Calculated properties

Compound  Space group  System  Functional  Remark  Mean atomic volume [Å³/atom]
ScNi2In  Fm-3m  -  TM  -  15
CrCaOS  Cmc21  -  r2SCAN  -  17
Sc2S3  P21/m  -  vdW-DF2  -  23
InAg2Pt  I-4m2  -  r2SCAN+SOC  -  17
GeSi2  I-4m2  +1.2% uniaxial strain along [001]  PBEsol  -  21
Pt5Ge  C2/m  -  PET-OMat-S (machine-learned potential)  -  16
Pb2Cr  I4/mmm  -  SevenNet-0 (machine-learned potential)  not the ground state  26
MnSi2  P6422  -  HSE06  doubtful: the run may have ended in a false, metastable or unconverged electronic or spin state  11